{"compound": "amorphous In-Ga-Zn oxide (In:Ga:Zn = 1:3:6)", "system": "Zn atom (bonded to 4 O at 1.94 to 2.05 Å) (the higher in coupling of 2 such), defect-free, quenched sample 7", "method": "r2SCAN with semicore states", "remark": "such values missed their lab check; a learned potential made the glass", "⁶⁷Zn NQCC (C_Q) [MHz]": 11.4}
{"compound": "amorphous multicomponent oxide with In, Ga and Zn cations in a mole ratio of 2:1:3", "system": "Zn atom (bonded to 3 O; to 4 O without the defect; 2.70 Å from the defect) at interstitial H (charge -1; as a hydroxyl; nearest metals Zn at 2.5 Å, Ga at 2.7 Å, Zn at 2.7 Å, In at 2.9 Å and In at 2.9 Å)", "method": "r²SCAN", "remark": "such values missed their lab check; a learned potential made the glass; it may ionize in a larger cell; metals trap two of the electrons, and in HSE06 such forms are almost never as stable as charge +1; includes a lasting rearrangement of the glass", "⁶⁷Zn NQCC (C_Q) [MHz]": -22.5, "asymmetry parameter of the nuclear quadrupole interaction": 0.15}
{"compound": "amorphous Ga-Zn-O with Ga:Zn = 1:5", "system": "Zn atom (bonded to 3 O; to 4 O without the defect; 1.49 Å from the defect) at an O vacancy (charge 0; the missing O was bonded to 1 Ga and 2 Zn; nearest metals Ga at 1.5 Å, Zn at 1.5 Å, Zn at 1.8 Å, Ga at 3.1 Å and Zn at 3.2 Å)", "method": "LAK on r2SCAN geometries", "remark": "such values missed their lab check; a learned potential made the glass", "⁶⁷Zn NQCC (C_Q) [MHz]": 7.2}
{"compound": "amorphous Ga-Zn-O with Ga:Zn = 1:2", "system": "Zn atom (bonded to 3 O; to 4 O without the defect; 2.96 Å from the defect) at interstitial H (charge -1; as a hydroxyl; nearest metals Ga at 2.4 Å, Zn at 2.5 Å, Zn at 2.5 Å, Zn at 2.7 Å and Zn at 2.7 Å)", "method": "LAK on r2SCAN geometries", "remark": "such values missed their lab check; a learned potential made the glass; metals trap two of the electrons, and in HSE06 such forms are almost never as stable as charge +1; includes a lasting rearrangement of the glass", "⁶⁷Zn NQCC (C_Q) [MHz]": 60.1}